Q: What does r²SCAN+U give for V3(BO3)2 (Pnnm, orthorhombic)?
A: The compression modulus is 148 GPa.

Q: What does r²SCAN+U give for KBaMnFeVO5(PO4) (C2/m)?
A: The compression modulus is 52 GPa.

Task: estimate the r²SCAN result for Mo6Fe5BeB6 (P2_1/m, monoclinic).
Answer: compression modulus 262 GPa

Q: What does r²SCAN give for half-Heusler MnNiSb (F-43m, cubic)?
A: The compression modulus is 111 GPa.